crystal & space group & functional & result \\
\hline
GeP$_2$Sn & Ima2, No. 46 & r2SCAN & Drude plasma energy ħΩ_p 6.94 eV; Fermi velocity v$_F$ (rms) 12.6 ×10⁵ m/s; ρ$_0$ × λ 13.5 ×10⁻¹⁶ Ω m²; ω$_p$,min 2.62 eV; ω$_p$,max 8.37 eV; product of bulk resistivity and mean free path (ρ$_{0λ}$) along the optimal axis 9.28 ×10⁻¹⁶ Ω m² \\
Ge$_3$La$_2$NiRh$_4$ & P$\bar{4}$m2, No. 115 & r2SCAN & Drude plasma energy ħΩ_p 2.61 eV; Fermi velocity v$_F$ (rms) 2.89 ×10⁵ m/s; ρ$_0$ × λ 22.3 ×10⁻¹⁶ Ω m²; ω$_p$,min 1.11 eV; ω$_p$,max 3.10 eV; product of bulk resistivity and mean free path (ρ$_{0λ}$) along the optimal axis 16.0 ×10⁻¹⁶ Ω m² \\
CuMnS$_4$Zn$_2$ & I$\bar{4}$2m, No. 121 & r2SCAN & Drude plasma energy ħΩ_p 2.34 eV; Fermi velocity v$_F$ (rms) 3.31 ×10⁵ m/s; ρ$_0$ × λ 33.3 ×10⁻¹⁶ Ω m²; ω$_p$,min 1.84 eV; ω$_p$,max 2.55 eV; product of bulk resistivity and mean free path (ρ$_{0λ}$) along the optimal axis 28.2 ×10⁻¹⁶ Ω m² \\
CuNiZn & I4mm, No. 107 & r2SCAN & Drude plasma energy ħΩ_p 6.45 eV; Fermi velocity v$_F$ (rms) 7.34 ×10⁵ m/s; ρ$_0$ × λ 9.00 ×10⁻¹⁶ Ω m²; ω$_p$,min 6.12 eV; ω$_p$,max 7.07 eV; product of bulk resistivity and mean free path (ρ$_{0λ}$) along the optimal axis 8.32 ×10⁻¹⁶ Ω m² \\
Fe$_7$Si$_2$Y$_3$ & R$\bar{3}$m, No. 166 & r2SCAN & Drude plasma energy ħΩ_p 1.76 eV; Fermi velocity v$_F$ (rms) 1.91 ×10⁵ m/s; ρ$_0$ × λ 34.5 ×10⁻¹⁶ Ω m²; ω$_p$,min 1.55 eV; ω$_p$,max 2.12 eV; product of bulk resistivity and mean free path (ρ$_{0λ}$) along the optimal axis 27.7 ×10⁻¹⁶ Ω m² \\
CoLaP$_2$Rh & I$\bar{4}$m2, No. 119 & r2SCAN & Drude plasma energy ħΩ_p 3.40 eV; Fermi velocity v$_F$ (rms) 3.98 ×10⁵ m/s; ρ$_0$ × λ 18.4 ×10⁻¹⁶ Ω m²; ω$_p$,min 3.39 eV; ω$_p$,max 3.43 eV; product of bulk resistivity and mean free path (ρ$_{0λ}$) along the optimal axis 16.9 ×10⁻¹⁶ Ω m² \\
Ba$_4$Ga$_5$InSr & P$\bar{6}$m2, No. 187 & r2SCAN & Drude plasma energy ħΩ_p 2.38 eV; Fermi velocity v$_F$ (rms) 3.74 ×10⁵ m/s; ρ$_0$ × λ 36.2 ×10⁻¹⁶ Ω m²; ω$_p$,min 2.04 eV; ω$_p$,max 2.53 eV; product of bulk resistivity and mean free path (ρ$_{0λ}$) along the optimal axis 30.8 ×10⁻¹⁶ Ω m² \\
Ag$_2$Au$_4$Ga & C2/m, No. 12 & r2SCAN & Drude plasma energy ħΩ_p 6.51 eV; Fermi velocity v$_F$ (rms) 10.4 ×10⁵ m/s; ρ$_0$ × λ 12.7 ×10⁻¹⁶ Ω m²; ω$_p$,min 5.56 eV; ω$_p$,max 7.12 eV; product of bulk resistivity and mean free path (ρ$_{0λ}$) along the optimal axis 10.9 ×10⁻¹⁶ Ω m² \\
Au$_2$PtSc & I4/mmm, No. 139 & r2SCAN & Drude plasma energy ħΩ_p 4.82 eV; Fermi velocity v$_F$ (rms) 6.06 ×10⁵ m/s; ρ$_0$ × λ 14.5 ×10⁻¹⁶ Ω m²; ω$_p$,min 4.66 eV; ω$_p$,max 4.90 eV; product of bulk resistivity and mean free path (ρ$_{0λ}$) along the optimal axis 13.9 ×10⁻¹⁶ Ω m² \\
i-MAX Al$_3$C$_3$W$_4$Y$_2$ & - & r2SCAN & Drude plasma energy ħΩ_p 2.15 eV; Fermi velocity v$_F$ (rms) 2.29 ×10⁵ m/s; ρ$_0$ × λ 26.2 ×10⁻¹⁶ Ω m²; ω$_p$,min 1.95 eV; ω$_p$,max 2.41 eV; product of bulk resistivity and mean free path (ρ$_{0λ}$) along the optimal axis 21.5 ×10⁻¹⁶ Ω m² \\
Br$_8$CsNpTl$_2$ & P2/m, No. 10 & r²SCAN+U & Drude plasma energy ħΩ_p 0.29 eV; Fermi velocity v$_F$ (rms) 1.14 ×10⁵ m/s; ρ$_0$ × λ 729 ×10⁻¹⁶ Ω m²; ω$_p$,min 0.18 eV; ω$_p$,max 0.43 eV; product of bulk resistivity and mean free path (ρ$_{0λ}$) along the optimal axis 394 ×10⁻¹⁶ Ω m² \\
Ni$_4$Sc$_2$Zn$_5$ & Fmmm, No. 69 & r2SCAN & Drude plasma energy ħΩ_p 3.49 eV; Fermi velocity v$_F$ (rms) 3.39 ×10⁵ m/s; ρ$_0$ × λ 15.4 ×10⁻¹⁶ Ω m²; ω$_p$,min 2.77 eV; ω$_p$,max 4.42 eV; product of bulk resistivity and mean free path (ρ$_{0λ}$) along the optimal axis 10.5 ×10⁻¹⁶ Ω m² \\
Al$_5$Mg & P1, No. 1 & r2SCAN & Drude plasma energy ħΩ_p 10.02 eV; Fermi velocity v$_F$ (rms) 13.0 ×10⁵ m/s; ρ$_0$ × λ 6.64 ×10⁻¹⁶ Ω m²; ω$_p$,min 9.70 eV; ω$_p$,max 10.44 eV; product of bulk resistivity and mean free path (ρ$_{0λ}$) along the optimal axis 6.16 ×10⁻¹⁶ Ω m² \\
Al$_4$IrSr & Pmma, No. 51 & r2SCAN & Drude plasma energy ħΩ_p 3.84 eV; Fermi velocity v$_F$ (rms) 6.20 ×10⁵ m/s; ρ$_0$ × λ 22.0 ×10⁻¹⁶ Ω m²; ω$_p$,min 3.14 eV; ω$_p$,max 4.43 eV; product of bulk resistivity and mean free path (ρ$_{0λ}$) along the optimal axis 17.3 ×10⁻¹⁶ Ω m² \\
CaGe$_7$Ir$_3$ & R$\bar{3}$c, No. 167 & r2SCAN & Drude plasma energy ħΩ_p 2.62 eV; Fermi velocity v$_F$ (rms) 4.00 ×10⁵ m/s; ρ$_0$ × λ 31.8 ×10⁻¹⁶ Ω m²; ω$_p$,min 1.92 eV; ω$_p$,max 2.91 eV; product of bulk resistivity and mean free path (ρ$_{0λ}$) along the optimal axis 26.0 ×10⁻¹⁶ Ω m² \\
CuIn$_4$IrSc$_2$ & Amm2, No. 38 & r2SCAN & Drude plasma energy ħΩ_p 3.48 eV; Fermi velocity v$_F$ (rms) 4.86 ×10⁵ m/s; ρ$_0$ × λ 21.2 ×10⁻¹⁶ Ω m²; ω$_p$,min 2.70 eV; ω$_p$,max 4.32 eV; product of bulk resistivity and mean free path (ρ$_{0λ}$) along the optimal axis 14.1 ×10⁻¹⁶ Ω m² \\
La$_4$SiZn$_3$ & P4/mmm, No. 123 & r2SCAN & Drude plasma energy ħΩ_p 2.61 eV; Fermi velocity v$_F$ (rms) 2.73 ×10⁵ m/s; ρ$_0$ × λ 22.3 ×10⁻¹⁶ Ω m²; ω$_p$,min 2.35 eV; ω$_p$,max 2.73 eV; product of bulk resistivity and mean free path (ρ$_{0λ}$) along the optimal axis 20.2 ×10⁻¹⁶ Ω m² \\
Ca$_3$Ge$_3$Ir$_2$ & Cmcm, No. 63 & r2SCAN & Drude plasma energy ħΩ_p 3.01 eV; Fermi velocity v$_F$ (rms) 3.79 ×10⁵ m/s; ρ$_0$ × λ 22.5 ×10⁻¹⁶ Ω m²; ω$_p$,min 1.53 eV; ω$_p$,max 4.27 eV; product of bulk resistivity and mean free path (ρ$_{0λ}$) along the optimal axis 11.9 ×10⁻¹⁶ Ω m² \\
InTi$_3$Zn & C2/m, No. 12 & r2SCAN & Drude plasma energy ħΩ_p 1.50 eV; Fermi velocity v$_F$ (rms) 1.56 ×10⁵ m/s; ρ$_0$ × λ 36.8 ×10⁻¹⁶ Ω m²; ω$_p$,min 1.09 eV; ω$_p$,max 2.00 eV; product of bulk resistivity and mean free path (ρ$_{0λ}$) along the optimal axis 21.8 ×10⁻¹⁶ Ω m² \\
Rh$_2$TiZn & Fm$\bar{3}$m, No. 225 & r2SCAN & Drude plasma energy ħΩ_p 2.46 eV; Fermi velocity v$_F$ (rms) 5.35 ×10⁵ m/s; ρ$_0$ × λ 45.3 ×10⁻¹⁶ Ω m² \\
AuHfRh & P4/nmm, No. 129 & r2SCAN & Drude plasma energy ħΩ_p 4.49 eV; Fermi velocity v$_F$ (rms) 5.26 ×10⁵ m/s; ρ$_0$ × λ 13.7 ×10⁻¹⁶ Ω m²; ω$_p$,min 3.48 eV; ω$_p$,max 4.91 eV; product of bulk resistivity and mean free path (ρ$_{0λ}$) along the optimal axis 11.9 ×10⁻¹⁶ Ω m² \\
Al$_5$Sr$_2$Zn$_3$ & Ibam, No. 72 & r2SCAN & Drude plasma energy ħΩ_p 4.99 eV; Fermi velocity v$_F$ (rms) 7.85 ×10⁵ m/s; ρ$_0$ × λ 16.3 ×10⁻¹⁶ Ω m²; ω$_p$,min 4.83 eV; ω$_p$,max 5.22 eV; product of bulk resistivity and mean free path (ρ$_{0λ}$) along the optimal axis 15.5 ×10⁻¹⁶ Ω m² \\
Ba$_4$GdO$_{12}$Pt$_3$ & C2/m, No. 12 & r2SCAN & Drude plasma energy ħΩ_p 0.71 eV; Fermi velocity v$_F$ (rms) 0.96 ×10⁵ m/s; ρ$_0$ × λ 100 ×10⁻¹⁶ Ω m²; ω$_p$,min 0.52 eV; ω$_p$,max 0.98 eV; product of bulk resistivity and mean free path (ρ$_{0λ}$) along the optimal axis 56.6 ×10⁻¹⁶ Ω m² \\
Sm3Os2O10 & P-1 & r2SCAN & Drude plasma energy ħΩ_p 0.56 eV; Fermi velocity v$_F$ (rms) 0.88 ×10⁵ m/s; ρ$_0$ × λ 144 ×10⁻¹⁶ Ω m²; ω$_p$,min 0.41 eV; ω$_p$,max 0.73 eV; product of bulk resistivity and mean free path (ρ$_{0λ}$) along the optimal axis 90.0 ×10⁻¹⁶ Ω m² \\
Ag$_2$BaRbTe$_4$ & I4mm, No. 107 & r²SCAN+rVV10 & Drude plasma energy ħΩ_p 4.42 eV; Fermi velocity v$_F$ (rms) 9.94 ×10⁵ m/s; ρ$_0$ × λ 33.3 ×10⁻¹⁶ Ω m²; ω$_p$,min 0.09 eV; ω$_p$,max 5.42 eV; product of bulk resistivity and mean free path (ρ$_{0λ}$) along the optimal axis 22.2 ×10⁻¹⁶ Ω m² \\
Ag$_9$In$_{13}$Sr$_4$ & P$\bar{6}$m2, No. 187 & r2SCAN & Drude plasma energy ħΩ_p 3.73 eV; Fermi velocity v$_F$ (rms) 5.62 ×10⁵ m/s; ρ$_0$ × λ 21.1 ×10⁻¹⁶ Ω m²; ω$_p$,min 2.91 eV; ω$_p$,max 4.98 eV; product of bulk resistivity and mean free path (ρ$_{0λ}$) along the optimal axis 12.4 ×10⁻¹⁶ Ω m² \\
AgPd$_7$Sb$_2$ & I4/mmm, No. 139 & r2SCAN & Drude plasma energy ħΩ_p 4.98 eV; Fermi velocity v$_F$ (rms) 7.04 ×10⁵ m/s; ρ$_0$ × λ 15.0 ×10⁻¹⁶ Ω m²; ω$_p$,min 4.58 eV; ω$_p$,max 5.69 eV; product of bulk resistivity and mean free path (ρ$_{0λ}$) along the optimal axis 12.1 ×10⁻¹⁶ Ω m² \\
tetragonal ErRh2Ge2 & I4/mmm & r2SCAN & Drude plasma energy ħΩ_p 4.13 eV; Fermi velocity v$_F$ (rms) 4.75 ×10⁵ m/s; ρ$_0$ × λ 16.0 ×10⁻¹⁶ Ω m²; ω$_p$,min 3.48 eV; ω$_p$,max 5.20 eV; product of bulk resistivity and mean free path (ρ$_{0λ}$) along the optimal axis 11.2 ×10⁻¹⁶ Ω m² \\
FeMn$_2$O$_4$ & C2/m, No. 12 & r²SCAN+U & Drude plasma energy ħΩ_p 1.23 eV; Fermi velocity v$_F$ (rms) 1.39 ×10⁵ m/s; ρ$_0$ × λ 49.8 ×10⁻¹⁶ Ω m²; ω$_p$,min 0.46 eV; ω$_p$,max 1.93 eV; product of bulk resistivity and mean free path (ρ$_{0λ}$) along the optimal axis 21.6 ×10⁻¹⁶ Ω m² \\
ScMg2In5 & I4/mmm & r2SCAN & Drude plasma energy ħΩ_p 6.56 eV; Fermi velocity v$_F$ (rms) 9.40 ×10⁵ m/s; ρ$_0$ × λ 11.4 ×10⁻¹⁶ Ω m²; ω$_p$,min 6.32 eV; ω$_p$,max 6.68 eV; product of bulk resistivity and mean free path (ρ$_{0λ}$) along the optimal axis 11.0 ×10⁻¹⁶ Ω m² \\
AsSZr & Immm, No. 71 & r2SCAN & Drude plasma energy ħΩ_p 1.75 eV; Fermi velocity v$_F$ (rms) 3.33 ×10⁵ m/s; ρ$_0$ × λ 61.3 ×10⁻¹⁶ Ω m²; ω$_p$,min 0.89 eV; ω$_p$,max 2.72 eV; product of bulk resistivity and mean free path (ρ$_{0λ}$) along the optimal axis 27.0 ×10⁻¹⁶ Ω m² \\
AuGa$_5$Sc$_6$ & Cmmm, No. 65 & r2SCAN & Drude plasma energy ħΩ_p 2.72 eV; Fermi velocity v$_F$ (rms) 3.03 ×10⁵ m/s; ρ$_0$ × λ 22.7 ×10⁻¹⁶ Ω m²; ω$_p$,min 2.41 eV; ω$_p$,max 2.99 eV; product of bulk resistivity and mean free path (ρ$_{0λ}$) along the optimal axis 19.0 ×10⁻¹⁶ Ω m² \\